Simulation summary

At the r²SCAN level, La5Ir2O12 (C2/m) shows a net magnetization of 0.0 Bohr magnetons per atom. At the r2SCAN+U level, zinc iron oxide (ZnFe2O4) (R-3) shows a crystallographic density Dx of 4.20 g cm⁻³ and an energy relative to competing phases of 49 meV atom⁻¹. As measured, ZnFe2O4 (Fd-3m) has a density of 5.33 g/cm³ (293 K). According to GGA-PBEsol, B5CN4 (Pmma) has a K0 of 367 GPa. According to r²SCAN, NaNb4O5Cl (P4/mmm) has a cell volume per atom of 15 Å3/atom. According to r²SCAN, Ac3BSe6 (Cmc21) has a cell volume per atom of 31 Å3/atom. At the r2SCAN+rVV10 level, Ac3BiO (Pm-3m) shows a G of 10 GPa and an E of 30 GPa. According to G0W0 with spin-orbit coupling, Na8HgTe4 (P4/mmm) has a computed Eg of 2.1 eV. According to the study of a defect (r2SCAN, against HSE06's band edges), Be on Al's site in Y2Al25N27 (Imm2) has an impurity formation energy for a Fermi level at the center of the band gap of 1.41 eV. At the r²SCAN level, the (201) surface of BiSeCl (Pnma) shows a γ_surf of 0.1 J m-2. At the r²SCAN level, Rb2CaH4 (I4/mmm) shows a crystallographic density Dx of 2.41 g cm⁻³, an energy relative to competing phases of 3 meV atom⁻¹ and a cohesive energy Ec of 2.28 eV atom⁻¹. At the an estimate of Ce³⁺'s light (r2SCAN+U ΔSCF and a learned potential's force constants) level, calcium monoaluminate (CaAl2O4) (P21/m) shows an estimated ΔE_Stokes(Ce³⁺) of 0.20 eV and an estimated bandwidth of each component of the Ce³⁺ emission doublet at 300 K of 194 meV. At the HSE06+D3 level, CuBSe2 (Pna21) shows a computed Eg of 2.7 eV. At the r²SCAN level, the (10-10) surface plane of Cr2V4N7 (P-6m2) shows a γ_surf of 2.7 J m-2. At the r²SCAN level, KBa2LaPd4 (P21/m) shows a formation energy from the elements of -0.5 eV atom⁻¹. At the HSE level, thallium iodate (TlIO3) (R3m) shows a computed minimum direct energy gap of 3.80 eV and a computed band gap including spin-orbit coupling of 3.54 eV. According to r²SCAN, the (10-11) surface of TlBa2TaO6 (R-3) (remark: may be polar) has a γ_surf of 1.2 J m-2.